First-principles data

Calculations on the reaction Si2H6(g) → SiH3* + SiH3* (dissociative adsorption) at the two atoms of the upper terrace's last dimer (bare Si and bare Si) on Si(001)-(2×1):H surface with SB steps of the rebonded type, bare only at the reaction site (4.73 nm² slab cell) with RPBE//r2SCAN+rVV10 (remark: r2SCAN+rVV10 missed its lab check on barriers) yield a surface reaction barrier from the adsorbed reactant, E$_{act}$ of 0.54 eV, an E$_{TS}$ relative to separated reactants of 0.65 eV, a reverse reaction barrier of 2.54 eV and a max(E$_{j}$ − E$_{i}$) over all states i and later states j of the reaction path of 0.65 eV. Calculations on the reaction O-SiH2(NEt2)* + O → O-SiH(NEt2)* + OH (hydrogen abstraction by a radical; following O-H* + SiH2(NEt2)2 → O-SiH2(NEt2)* + HNEt2; the grafted Si is bonded to one O of the surface) on α-cristobalite SiO$_{2}$(101) with 4.9 Q3 silanols (single Si-OH) per nm² (1.63 nm² slab cell) with r2SCAN+rVV10 (remark: not checked against measurements; a lower path may exist; a spin crossing wasn't calculated; the path was followed in a higher electronic state; the saddle may be that of another motion) yield a surface reaction barrier from the adsorbed reactant, E$_{act}$ of 0.01 eV, an E$_{TS}$ relative to separated reactants of -0.19 eV, a reverse activation barrier measured from the adsorbed final state of 6.37 eV and an overall reaction barrier, maximum energy rise from any state to a subsequent state, including product desorption of 5.98 eV.